Simulation summary

formula	space group	case	functional	remark	result
C₆H₃Cl₃	C2/c	-2.4% biaxial strain in (001), no Poisson relaxation	r2SCAN+D3(BJ)	-	hole mass (harmonic mean over directions) 1.747 m_e; energy relative to the unstrained cell 1.544 meV/atom; mean in-plane stress, positive in tension -0.784 GPa
Nb2O5	Pnma	-	PBEsol	doubtful	hole mass (harmonic mean over directions) 3.185 m_e
LaTaO₄ (lanthanum orthotantalate)	Pbca	-	LDA	-	hole mass (harmonic mean over directions) 1.507 m_e
C2H9N4Te4P	Cc	-	rVV10	doubtful: two programs disagree under rVV10	hole mass (harmonic mean over directions) 0.801 m_e
NaAlO₂ (sodium aluminum dioxide)	P6₃/mmc	using the AgAlO₂ cell parameters	PBEsol	doubtful	hole mass (harmonic mean over directions) 1.027 m_e
strontium scandium oxide (Sr₃Sc₂O₆)	I4/mmm	shear strain of +4.5% between the [100] and [001] directions	r2SCAN+rVV10	-	hole mass (harmonic mean over directions) 1.295 m_e
C₁₄H₁₂F₁₂I₂N₂	P1̄	at a pressure of 2 GPa	LDA	doubtful	hole mass (harmonic mean over directions) 2.664 m_e
BaSrAl₄Se₄Te₄	C222	-	r2SCAN	-	hole mass (harmonic mean over directions) 0.656 m_e; median energy of the optical transitions 5.629 eV
Mg₃Se₂Te	P3m1	-	OFR2	-	hole mass (harmonic mean over directions) 0.517 m_e
GaB₃N₄	Imm2	at a pressure of 2 GPa	r2SCAN+D4	doubtful	hole mass (harmonic mean over directions) 0.737 m_e
YScGaN3	Imm2	at 5 GPa	r2SCAN	-	hole mass (harmonic mean over directions) 0.503 m_e
KAlSiO₄	I4̄	-	r2SCAN	-	hole mass (harmonic mean over directions) 2.399 m_e; median energy of the optical transitions 13.78 eV